Computed values

formula; symmetry; theory; CIE L*; CIE a*; b*; C* (CIELAB color)
Ba2Rh2In; Immm; r²SCAN; 75; 1; -3; 4
Zn-Ga compound ZnGa₂; I4/mmm, #139; r²SCAN; 97; 0.00; 0.00; 0.00
Ca-Pt-In compound Ca₃Pt₃In; Cmcm, #63; r²SCAN; 74; 6; 6; 9
Ag2ZnGa5; C2/m; r²SCAN; 92; 0.00; 0.00; 0.00
Ca-Ag-Au compound Ca₂AgAu₃; Cm, #8; r²SCAN; 81; -7; 0.00; 7
Sc-Mg-Pt-Au compound Sc₃Mg₃PtAu₂; P-62m, #189; r²SCAN; 78; 4; 3; 5
OsO2; Pa-3; r²SCAN; 91; -16; 29; 33
CaMgZn; P21/c; r²SCAN; 90; -1; 6; 6
HfZrGe (hafnium zirconium germanide); I4/mmm, #139; r²SCAN; 77; 0.00; 3; 3
Cu₂AuSi (copper gold silicide); Pnma, #62; r²SCAN; 78; 0.00; 0.00; 0.00
Nb2FeSi3; P63/mmc; r²SCAN; 77; 2; -5; 5
Ba-Mg-Au compound BaMgAu₂; R-3m, #166; r²SCAN; 78; 1; 4; 5
Hf-Al compound Hf₄Al₃; P6/mmm, #191; r²SCAN; 83; 0.00; 3; 3
Nb-Rh-Pd compound Nb₅Rh₄Pd; P4/mmm, #123; r²SCAN; 84; -2; 3; 4
La4IrTe2S; P2/m; r2SCAN+rVV10; 60; -2; -10; 10
HoAsSe; Pnma, #62; r²SCAN; 73; -2; 13; 13
V-Rh-Cu compound VRh₂Cu; Fm-3m, #225; r²SCAN; 87; -3; 0.00; 3
Li-Cu-Al compound Li₂CuAl₂; R-3m, #166; r²SCAN; 79; -5; -1; 5
Ba₆S₅F; C2/m, #12; r2SCAN+rVV10; 36; -2; -10; 10
Pd5GeBi; P4/mmm; r²SCAN; 81; 2; 2; 3
Y2Al2GeSi; Amm2; r²SCAN; 77; 2; -2; 2
Hf-Zr-Pd compound HfZr₂Pd₂; P4/mbm, #127; r²SCAN; 80; -1; 8; 9
LaZrNi₈B₂ (lanthanum zirconium nickel boride); P6/mmm, #191; r²SCAN; 83; 0.00; 1; 1
Sr2CuAu3Sn4; P-4m2; r²SCAN; 73; 2; -1; 2